crystal & case & functional & remark & result \\
\hline
amorphous SiO2 with 4.1 OH/nm² & tricarbonyl(cycloheptatriene)molybdenum adsorbed, 1.45 nm² periodic slab model & transition-state theory on rev-vdW-DF2//r2SCAN+rVV10 & not checked against measurements; one patch of a glass that a learned potential made; the slab has a lower form & activation energy of non-dissociative desorption at 250 °C (Arrhenius) 0.93 eV; 150 °C rate constant for desorption as the intact molecule, as log10(k/s⁻¹) 8.1; 250 °C rate constant for desorption as the intact molecule, as log10(k/s⁻¹) 10.3; 350 °C rate constant for desorption as the intact molecule, as log10(k/s⁻¹) 11.7; 450 °C rate constant for desorption as the intact molecule, as log10(k/s⁻¹) 12.7 \\
bare W(110) & bis(ethylbenzene)molybdenum adsorbed on a full inhibitor layer of (dimethylamino)trimethylsilane (bound by SiMe3(NMe2) → SiC5H14N* + ½ H2; 2.0 per nm²), less one molecule per cell,, 1.48 nm² cell & transition-state theory on r2SCAN+rVV10 & not checked against measurements; a structure isn't fully relaxed; with estimated vibrations & activation energy of non-dissociative desorption at 250 °C (Arrhenius) 2.75 eV; log10 of the attempt frequency for molecular desorption in s⁻¹ at 250 °C 19.9; 150 °C rate constant for desorption as the intact molecule, as log10(k/s⁻¹) -12.9; 250 °C rate constant for desorption as the intact molecule, as log10(k/s⁻¹) -6.6; 350 °C rate constant for desorption as the intact molecule, as log10(k/s⁻¹) -2.4 \\
a-Si3N4 slab terminated by NH2 (4.3 nm⁻²) and NH (4.3 nm⁻²) & HfCl4 adsorbed on a full inhibitor layer of HCOOH (bound by HCOOH + NH2* → CHO2* + NH3; 4.3 per nm²), 1.16 nm² periodic slab model & transition-state theory on r2SCAN+rVV10 & not checked against measurements; one patch of a glass that a learned potential made; the slab has a lower form; with estimated vibrations & activation energy of non-dissociative desorption at 250 °C (Arrhenius) 1.65 eV; log10 of the attempt frequency for molecular desorption in s⁻¹ at 250 °C 17.1; 150 °C rate constant for desorption as the intact molecule, as log10(k/s⁻¹) -2.6; 250 °C rate constant for desorption as the intact molecule, as log10(k/s⁻¹) 1.2; 350 °C rate constant for desorption as the intact molecule, as log10(k/s⁻¹) 3.7 \\
clean Ru(0001) & (benzene)(1,3-cyclohexadiene)ruthenium adsorbed on a full inhibitor layer of aniline (bound by aniline → C6H6N* + ½ H2; 1.9 per nm²), 1.57 nm² periodic slab model & transition-state theory on rev-vdW-DF2//r2SCAN+rVV10 & not checked against measurements; with estimated vibrations & activation energy of non-dissociative desorption at 250 °C (Arrhenius) 0.75 eV; 150 °C rate constant for desorption as the intact molecule, as log10(k/s⁻¹) 8.9; 250 °C rate constant for desorption as the intact molecule, as log10(k/s⁻¹) 10.7; 350 °C rate constant for desorption as the intact molecule, as log10(k/s⁻¹) 11.8 \\
amorphous Al2O3 with 7.2 OH per nm² & trimethylaluminium adsorbed, 1.11 nm² cell & transition-state theory on ωB97M-V//r2SCAN+rVV10 & not checked against measurements; includes a surface proton's move; one patch of a glass that a learned potential made; the slab has a lower form & activation energy of non-dissociative desorption at 250 °C (Arrhenius) 1.75 eV; 150 °C rate constant for desorption as the intact molecule, as log10(k/s⁻¹) -2.2; 250 °C rate constant for desorption as the intact molecule, as log10(k/s⁻¹) 1.8; 350 °C rate constant for desorption as the intact molecule, as log10(k/s⁻¹) 4.5; 450 °C rate constant for desorption as the intact molecule, as log10(k/s⁻¹) 6.4 \\
amorphous HfO2 with 6.7 OH/nm² & WCl5 adsorbed, 1.19 nm² periodic slab model & transition-state theory on rev-vdW-DF2//r2SCAN+rVV10 & not checked against measurements; includes a rearrangement of the surface; one patch of a glass that a learned potential made & activation energy of non-dissociative desorption at 250 °C (Arrhenius) 2.47 eV; 150 °C rate constant for desorption as the intact molecule, as log10(k/s⁻¹) -11.3; 250 °C rate constant for desorption as the intact molecule, as log10(k/s⁻¹) -5.7; 350 °C rate constant for desorption as the intact molecule, as log10(k/s⁻¹) -1.9; 450 °C rate constant for desorption as the intact molecule, as log10(k/s⁻¹) 0.9 \\
O-covered TiN(111) (1 ML O in the sites the next N layer would occupy), 1/3 of the O carrying H & (cyclopentadienyl)tris(dimethylamido)hafnium adsorbed, 0.93 nm² periodic slab model & transition-state theory on rev-vdW-DF2//r2SCAN+rVV10 & not checked against measurements; crowded by its periodic images & activation energy of non-dissociative desorption at 250 °C (Arrhenius) 1.20 eV; 150 °C rate constant for desorption as the intact molecule, as log10(k/s⁻¹) 7.0; 250 °C rate constant for desorption as the intact molecule, as log10(k/s⁻¹) 9.7; 350 °C rate constant for desorption as the intact molecule, as log10(k/s⁻¹) 11.6; 450 °C rate constant for desorption as the intact molecule, as log10(k/s⁻¹) 12.9 \\